First-principles data

Compound & Space group & Case & Theory & Remark & Result \\
\hline
Sb4SSe3Te2 & R3m, no. 160 & - & rev-vdW-DF2 & doubtful: the gap is so narrow that the bands may be inverted & hole effective mass (harmonic mean over directions) 0.550 m₀ \\
NbW3S7Se & P3m1, no. 156 & at 1 gigapascals & GFN1-xTB (tight binding) & - & density of states within about 0.4 eV of the Fermi energy 0.300 states/eV per atom \\
ReCl4 & Cmmm, no. 65 & - & LDA & - & calculated energy gap 0.0 eV \\
VMoN2 & P-6m2, no. 187 & - & r2SCAN & - & elastic modulus C13 184.4 GPa; elastic modulus C33 842.7 GPa; elastic modulus C44 198.5 GPa; Poisson's ratio (Voigt–Reuss–Hill average) 0.231; speed of sound (longitudinal, polycrystalline) 9.304 km s⁻¹; shear sound speed (polycrystalline) 5.501 km s⁻¹ \\
GaAl2P3 & Cc, no. 9 & uniaxially strained by +1% along [100] & PBEsol & - & calculated smallest direct gap 1.814 eV \\
In2CuVS4 & Amm2, no. 38 & - & MACE-MPA-0 (machine-learned potential) & doubtful: it relaxed to a cell whose proportions differ from the given one's by over 8%; without LO-TO splitting & highest optical phonon frequency at Γ 365 cm-1 \\
CuNbMo14 & Cmmm & at 8 GPa & r2SCAN & - & a-axis lattice constant 6.248 Å; lattice parameter b 8.827 Å; cell length c 8.806 Å; ρ 10.26 g/cm³; avg. NN distance rNN 2.679 Å; shortest Mo nearest-neighbour distance 2.668 Å \\
Ca2MgTe3 & Immm & - & PBEsol & - & K0 43 GPa \\
SbPOCl8 & Pnma, no. 62 & at 0.5 gigapascals & PET-OMat-S+D3(BJ) (machine-learned potential) & without LO-TO splitting & highest optical phonon frequency at Γ 1094 cm-1 \\
Sr2FeO3Cl & P4/nmm, no. 129 & - & rev-vdW-DF2 & - & E_f -2.5 eV/atom \\
PtN2 & Pa-3 & +0.8% biaxial strain in the (001) plane & PET-MAD-S 1.6 (machine-learned potential) & - & volume 9 A^3/atom \\
Pb4PBiS & I4mm, no. 107 & at 1 gigapascals & LDA & doubtful & density of states within about 0.2 eV of the Fermi energy 0.172 states/eV per atom \\